Al₃Ru₂Mg (P4/mmm), (1 0 1) facet, 11.7-Å-thick slab; HSE06; work function: 3.77 eV
PtAg2Cu3 (R3m), (11-20) surface, 6.8 Å film; HSE06; work function: 4.34 eV
ScRh3 (Pm-3m), (311) surface, 4.7 Å film; HISS; work function: 4.41 eV
ScAg2Zn (Cmcm), (110) surface, 10.2 Å film; SG4; work function: 3.64 eV